Within PW6B95-D3(BJ)//ωB97X-D3(BJ), the gas-phase reaction Ru(cyclo[CHCHCHCHN])(EtCp) + Si(OH)(NH2)3 → Ru(OSi(NH2)3)(EtCp) + cyclo[CHCHCHCHNH] (second reactant: a molecular model of a silanol on nitride; surface modeled: silicon nitride) (remark: not checked against measurements; the new group bends back onto the metal, which a surface may not allow) is found to have a ΔH$_{rxn}$ at 298 K of 101.0 kJ/mol.

A C atom (in a molecule with no bond to the surface; bonded to H and 2 C; one of 4 alike) of intact adsorbed benzotriazole on α-cristobalite SiO$_{2}$(101) with 4.9 Q³ silanols/nm² (at a coverage of 0.61/nm²) was studied in HSE06 ΔSCF on r2SCAN+rVV10 geometries (remark: its lab check passed, but had no case like this), where its C 1s XPS binding energy referred to the vacuum level of the surface before adsorption and calibrated to a single measured peak equals 290.63 eV.

the reaction Ru(C6H6)(chd)* → Ru(C6H6)* + chd* on Al-terminated RuAl(100) (chd: 1,3-cyclohexadiene) was studied in RPBE//rev-vdW-DF2 (remark: this method puts whole depositions too far uphill), where its ΔE of reaction with adsorbates at infinite separation equals -2.19 eV.

Within PBE0-D3(BJ)/SMD//B3LYP-D4, the Ge–Ge bond-breaking reaction between HF$_{2}$⁻ and GeH(GeH$_{3}$)(SiH$_{3}$)-GeH$_{3}$, a cluster model for SiGe, in water (3 additional explicit water molecules, 1 M etchant, direct pathway without an adduct, not the lowest path found) (remark: this method missed its lab check; ωB97M-V's barriers for Ge and SiGe are far above those from measured etch rates) is found to have a Gibbs free energy barrier at 25 °C (largest rise from the reactants or any preceding minimum) of 169.8 kJ/mol.

monoclinic (P21/c) ZrO2 (clamped to the polar phase's (001) plane at +1% biaxial strain, in its own lowest orientation) was studied in r2SCAN meta-GGA (remark: not checked against measurements), where its orientationally averaged static dielectric constant, clamped cell equals 21.1, its strain-clamped static relative permittivity normal to the film, longest cell axis out of plane and unique twofold axis in plane equals 17.3, its ε$_{∞}$ (mean) equals 4.89, its lowest principal static κ at fixed strain equals 17.0, its ε$_{2}$^S (static, ε$_{1}$^S ≤ ε$_{2}$^S ≤ ε$_{3}$^S, principal values) equals 22.9 and its highest principal component of the static clamped-strain permittivity equals 23.3.

Within HSE06 on r2SCAN geometries, an In atom (bonded to 5 O at 2.06 to 2.30 Å) in amorphous indium-zinc oxide (1:5 In:Zn) (quenched structure 1, no defects) (remark: such values missed their lab check, which had only other elements; a learned potential made the glass) is found to have a ¹¹⁵In quadrupolar coupling constant C_Q of -236 MHz.

the gas-phase reaction AlH2(NHMe) → AlH2 + NHMe was studied in a collision-limit estimate on PBE0-D3(BJ) (remark: not checked against measurements), where its log₁₀ of the upper-bound high-pressure-limit rate coefficient in s⁻¹ at 200 °C equals -25.9, its log₁₀ of the upper-bound high-pressure-limit rate coefficient in s⁻¹ at 300 °C equals -18.2 and its log₁₀ of the upper-bound high-pressure-limit rate coefficient in s⁻¹ at 400 °C equals -12.8.

an isolated pair of neutral As and Kr atoms (lowest electronic state found, spin-unrestricted) was studied in scalar-relativistic r2SCAN, where its net number of unpaired spins at a separation of 0.3 Å equals 1, its net number of unpaired spins at a separation of 0.35 Å equals 1, its net number of unpaired spins at a separation of 0.4 Å equals 1, its net number of unpaired spins at a separation of 0.45 Å equals 1, its net number of unpaired spins at a separation of 0.5 Å equals 3 and its net number of unpaired spins at a separation of 0.6 Å equals 3.

Within r2SCAN+rVV10, a P4mm PbTiO$_{3}$(001) slab between two SrO-terminated SrRuO$_{3}$(001) electrodes held at the same potential (17 cation planes thick, ending in TiO2, cubic perovskite SrRuO3 strained to fit the film, abrupt single-domain model, with Zr in place of all the outermost cations at its top interface, polarized away from the top interface, planes counted from the interface that the polarization points away from) (remark: not checked against measurements) is found to have a N(E$_{F}$) in cation plane 13 of 0.062 per eV per cation, a N(E$_{F}$) in cation plane 14 of 0.0024 per eV per cation, a N(E$_{F}$) in cation plane 15 of 0.32 per eV per cation, a N(E$_{F}$) in cation plane 16 of 0.0040 per eV per cation and a N(E$_{F}$) in cation plane 17 of 0.23 per eV per cation.

An O atom (in ClMoO2; bonded to Mo, and to In of the surface; one of 2 alike) of the adsorbed product of the step MoO2Cl2 → MoO2Cl* + Cl* on bare (110) face of InP (at a coverage of 0.68/nm²) was studied in r2SCAN on r2SCAN+rVV10 geometries (remark: the product may have lower forms; less sure, as electrons probably drifted into a level that the hole pulls down), where its Bader charge on O in the core-hole state, including the charge of the hole equals -0.64 e and its adsorbate Bader electron gain in the core-hole state (overstates charge transfer) equals 0.58.

adsorbed CH$_{3}$CH$_{2}$CH$_{2}$CH$_{3}$ on Ru(0001) was studied in detailed balance with unit sticking on r2SCAN+rVV10//rev-vdW-DF2 (remark: the same calculation in rev-vdW-DF2 missed its lab check on binding energies), where its log10(k$_{des}$/s⁻¹) at 200 °C equals 8.3, its log10(k$_{des}$/s⁻¹) at 300 °C equals 9.5 and its log10(k$_{des}$/s⁻¹) at 400 °C equals 10.4.

a single F-for-Si substitution 3.0 Å under the mixed Co–Si termination of CoSi(100) (F shifts off the site during geometry optimization) was studied in r2SCAN+rVV10 on rescaled rev-vdW-DF2 geometries (remark: the same calculation in rev-vdW-DF2 missed its lab check on pure metals; the slab may have a lower magnetic state; the clean slab may be magnetic), where its ΔE for host + HF(g) → host with F replacing one Si + ½ H$_{2}$(g) + Si(s) equals 4.23 eV.

O-deficient site (V_O) with 2 H added, close to the a-Al$_{2}$O$_{3}$/a-InGaZnO$_{4}$ interface (z = 6.4 Å into amorphous InGaZnO$_{4}$, with z = 0 at interface 1) was studied in HSE06 hybrid DFT (remark: one site in one model; the defect moves or rebonds away from this site; a lower structure may be missing; the passivant doesn't stay bonded at the defect; its depth differs with its charge; not checked against measurements), where its passivation reaction energy referenced to H$_{2}$ molecules, with the Fermi level at mid-gap of amorphous InGaZnO$_{4}$ (negative = exothermic) equals -2.86 eV.

The band of the O-H stretch of hydrogen-bonded OH bonded to two Al (mixed with the O-H stretch of weakly hydrogen-bonded OH bonded to two Al; the highest in wavenumber of 3 such; one mode per cell) at the reacting site after the step O-H* + SiMe3Cl → O-SiMe3* + HCl on hydroxylated α-Al$_{2}$O$_{3}$(0001) with a bridging OH density of 15.3 nm⁻² (1.4 nm² supercell) was studied in HSE06-D3(BJ) (remark: not checked against measurements; the product may have lower forms), where its I$_{IR}$ per cell (E ⊥ surface) equals 110 km/mol.

Within transition-state theory on optB88-vdW//r2SCAN+rVV10, the reaction MoO2Cl2 → MoO2Cl* + Cl* at a full inhibitor layer of butanoic acid (bound by nPrCOOH → C4H7O* + O* + ½ H2; 3.9 per nm²) on bare Mo(110) (1.54 nm² cell, gas at 10 Pa) (remark: not checked against measurements; a lower path may exist; from a constrained structure, not a true saddle; the inhibitors move aside, over an unknown barrier; the top may be a constrained point on the way into the layer; with estimated vibrations) is found to have a log k (base 10, k in s⁻¹) for the surface reaction from the adsorbed state at 400 °C of 8.5.

Within DFT-LDA, TiO$_{2}$:Zn,F (rutile, 1 Zn_Ti + 2 F_O in 8 f.u.) (zero-stress geometry in C2/m, lowest-energy atomic arrangement found, directions of the perfect rutile cell, taking a ≤ b) (remark: the same calculation in PBEsol on the r2SCAN+rVV10 structure missed its lab check) is found to have an ε$_{∞}$ along a of 6.27, a high-frequency dielectric constant along b of 6.27 and an ε^∞_cc of 7.45.

An O vacancy (charge +1; the missing O was bonded to 3 In and 1 Ga; nearest metals Ga at 1.8 Å, In at 2.3 Å, In at 2.6 Å, In at 2.7 Å and In at 3.7 Å) in amorphous In-Ga-Zn oxide (In:Ga:Zn = 3:2:1) was studied in LAK on r2SCAN geometries (remark: not checked against measurements; a learned potential made the glass; this form is never the stable one in HSE06), where its In, Ga and H hyperfine-induced ESR width (SD of the full spectrum about its centre) equals 91.4 mT, its rms EPR linewidth ΔB$_{rms}$ (whole pattern, In, Ga and H hyperfine structure, top-contributing nucleus left out) equals 51.4 mT and its PR_spin (fraction of cell, ≈170 atoms) equals 0.044.

Within scalar-relativistic ωB97M-V, the isolated neutral Ge–Os diatomic system (lowest-energy state found, with respect to the isolated atoms) (remark: not checked against measurements; lacks spin-orbit coupling, which matters here) is found to have an interatomic potential energy U(r) at r = 1.6 Å of 8.418 eV, an interatomic potential energy U(r) at r = 1.8 Å of 0.304 eV and an interatomic potential energy U(r) at r = 2 Å of -2.680 eV.

Within r2SCAN meta-GGA, a nitrogen interstitial defect in InGaZnO$_{4}$ (indium gallium zinc oxide) (No. 10) (cation-ordered structure, total magnetic moment 1 μB for q = +2 and 2 μB for q = +1, metastable configuration at q = +2) (remark: one charge is never the lowest (negative U); one charge would lose its carrier to a band; from an extrapolated curve; such values missed their lab check) is found to have an E(q = +2, R$_{eq}$ of q = +1) − E(q = +2, R$_{eq}$ of q = +2) of 1.19 eV and a HR factor, q = +2, starting at the q = +1 geometry of 39.

Within r2SCAN+rVV10//rev-vdW-DF2, the reaction NH* + O* → OH* + N* on Al-terminated θ-CuAl2(001) (remark: the same calculation in rev-vdW-DF2 missed its lab check) is found to have an energy barrier measured from the isolated adsorbed reactants of 2.16 eV.

m-phase Hf$_{0.5}$Zr$_{0.5}$O$_{2}$ (P21/c) with a germanium content of 3.12% of all cations (zero external stress, random alloy modelled by one Zr$_{16}$Hf$_{15}$GeO$_{64}$ SQS) was studied in DFT-LDA, where its orientationally averaged static dielectric constant, clamped cell equals 18.5, its lowest principal static κ at fixed strain equals 15.3, its ε$_{2}$^S (static, ε$_{1}$^S ≤ ε$_{2}$^S ≤ ε$_{3}$^S, principal values) equals 19.1 and its highest principal component of the static clamped-strain permittivity equals 21.2.

Within DD-PBE0 on HSE06 geometries, the complex formed by a substitutional zinc dopant and a substitutional carbon dopant in Si (elemental silicon) (charge -1, spin 1/2, about Cs symmetry, nucleus: Si with 4 Si at 2.36 to 2.38 Å, 3.9 Å from the atom with the most spin, mean of 2 alike) (remark: the isotropic part lacks core polarization) is found to have an A$_{iso}$(²⁹Si) of -15.6 MHz and an anisotropic HF interaction constant b for ²⁹Si (defined by A∥ = a + 2b) of -4.42 MHz.

Within r2SCAN meta-GGA, a magnesium substitutional on boron in c-boron monophosphide (net charge -1 e) is found to have an isotropic on-site force constant of Mg of 15.9 eV/Å².

anatase TiO$_{2}$ with 1 Ti replaced by Ce in a supercell of 16 formula units (stress-free, space group C2, the ideal anatase cell's axes a ≤ b) was studied in PBEsol on r2SCAN+rVV10 geometries (remark: this method missed its lab check), where its ε$_{∞}$ along a equals 6.80, its high-frequency dielectric constant along b equals 6.80 and its ε^∞_cc equals 6.23.